First-principles data

Within PBEsol on HSE06 geometries, the Ni_i–B_Si center in diamond cubic silicon (charge 0, spin 1/2, about Cs symmetry, nucleus: Ni with 1 B at 2.10 Å and 7 Si at 2.44 to 2.77 Å, part of the defect and with the most spin) (remark: transition-metal guests' couplings missed their lab check; another electronic state than HSE06's; the orbital term is left out, and may be large) is found to have a ⁶¹Ni anisotropic hyperfine coupling (A∥ − A_iso)/2 of -6.01 MHz.